Calculated properties

Q: What does BEEF-vdW on rev-vdW-DF2 geometries give for an ordered monolayer of the alcohol C4H10O (R-OH → RO* + ½ H2, R = butyl) on clean Cu(111) (remark: not checked against measurements; a small difference, which magnifies errors)?
A: The energy change per molecule added on taking the packing density from 3.64 to 4.55 per nm² (negative if energy is released) is 0.0 eV and the energy change per molecule added on taking the packing density from 4.55 to 5.21 per nm² (negative if energy is released) is 0.5 eV.

Task: estimate the ωB97M-V//r2SCAN+rVV10 result for an inhibitor layer of 1,2,4-triazole (bound by triazole + OH* → C2H2N3* + H2O) on amorphous Al2O3 with 7.2 OH per nm² (1.11 nm² cell) (remark: r2SCAN+rVV10 missed its lab check on layers' densities and losses; one patch of a glass that a learned potential made; sensitive to the site; some protons have moved; the slab has a lower form).
Answer: ΔE<sub>rxn</sub> per added molecule, 0 → 0.9 nm⁻² -0.63 eV and ΔE<sub>rxn</sub> per added molecule, 0.9 → 1.8 nm⁻² -0.56 eV

Q: What does optB88-vdW on rev-vdW-DF2 geometries give for an ordered monolayer of the phosphonic acid C11H25O4P (R-PO(OH)2 → RPO3H* + H*, R = 11-hydroxyundecyl, H* on a surface anion) on bare monoclinic HfO2(-111) (remark: not checked against measurements; a small difference, which magnifies errors; at one density or more, a proton has passed between the heads, so the equation gives their average form; at one density or more, protons moved, so the layer isn't quite the equation's product)?
A: The energy change per molecule added on taking the packing density from 2.29 to 4.58 per nm² (negative if energy is released) is -3.3 eV.

Q: What does rev-vdW-DF2//r2SCAN+rVV10 give for an inhibitor layer of butylphosphonic acid (bound by BuPO3H2 → PC4H10O3* + ½ H2) on clean Pt(111) (1.67 nm² cell) (remark: r2SCAN+rVV10 missed its lab check on layers' densities and losses)?
A: The ΔE<sub>rxn</sub> per added molecule, 3.6 → 4.2 nm⁻² is -1.78 eV.